First-principles data

monolayer WSe$_{2}$–a-Sc$_{0.8}$Ho$_{0.2}$O$_{1.09}$N$_{0.27}$ interface; r2SCAN with hybrid band edges (remark: a learned potential made the glass; this method failed its lab check; 4f levels left out); valence band offset (barrier for holes from WSe$_{2}$ into Sc$_{0.8}$Ho$_{0.2}$O$_{1.09}$N$_{0.27}$): 0.317 eV
Fm-3m Yb(110) on Pm-3m Sr3BiN(110); r2SCAN+rVV10 with HSE06 band edges (remark: this method failed a lab check: a barrier's change between two metals on one substrate); Schottky barrier height for holes: -0.10 eV
Si(001)–a-SiO$_{2}$ interface; r2SCAN with hybrid band edges (remark: a learned potential made the glass; this method failed its lab check); valence band offset (barrier for holes from Si into SiO$_{2}$): 5.29 eV; IPE threshold: 4.82 eV; vs experiment: the interface of SiO2 with Si: valence band offset 4.7 eV (Si's edge is the higher, hole barrier from Si valence band into thermal oxide valence band)
NbN on CdZnTe2(001); r2SCAN with HSE06 band edges (remark: this method failed a lab check: a barrier's change between two contacts on one III–V crystal; this method failed a lab check: a barrier's change between two nitrides or other such compounds on Si or Ge); Schottky barrier height for holes: 0.31 eV
4H-SiC–a-Al$_{0.6}$Nb$_{0.4}$O$_{1.9}$ interface; r2SCAN with hybrid band edges (remark: a learned potential made the glass; this method missed its lab check); valence band offset (barrier for holes from 4H-SiC into Al$_{0.6}$Nb$_{0.4}$O$_{1.9}$): 2.827 eV
Cu$_{2}$SnTe$_{3}$(010) [Imm2]/PtAs$_{2}$(110) [Pa$\bar{3}$] interface; r2SCAN+rVV10 with HSE06 band edges (remark: this method failed a lab check: a barrier's change between two metals on one substrate); Schottky barrier height for holes: 0.24 eV
amorphous Al0.6Nb0.4O1.9 on GaN; r2SCAN with hybrid band edges (remark: a learned potential made the glass; this method missed its lab check); valence band offset (barrier for holes from GaN into Al$_{0.6}$Nb$_{0.4}$O$_{1.9}$): 1.311 eV
Ni$_{3}$B(011) [Pnma]/GeTe(11$\bar{2}$0) [R3m] interface; r2SCAN+rVV10 with HSE06 band edges (remark: this method failed a lab check: a barrier's change between two metals on one substrate); Schottky barrier height for holes: -0.11 eV
amorphous Ti0.8Hf0.2O1.22N0.52 on GaN; r2SCAN with hybrid band edges (remark: a learned potential made the glass; this method missed its lab check); valence band offset (barrier for holes from GaN into Ti$_{0.8}$Hf$_{0.2}$O$_{1.22}$N$_{0.52}$): -0.116 eV
Nb$_{5}$Si$_{3}$(110) [I4/mcm]/GeTe(11$\bar{2}$0) [R3m] interface; r2SCAN+rVV10 with HSE06 band edges (remark: this method failed a lab check: a barrier's change between two metals on one substrate); Schottky barrier height for holes: 0.09 eV
amorphous Ti0.7Si0.3O1.22N0.52 on GaN; r2SCAN with hybrid band edges (remark: a learned potential made the glass; this method missed its lab check); valence band offset (barrier for holes from GaN into Ti$_{0.7}$Si$_{0.3}$O$_{1.22}$N$_{0.52}$): 0.149 eV
CdZnTe$_{2}$(001)–Mo interface; r2SCAN with HSE06 band edges (remark: this method failed a lab check: a barrier's change between two contacts on one III–V crystal; this method failed a lab check: a barrier's change between two nitrides or other such compounds on Si or Ge); Schottky barrier height for holes: 0.56 eV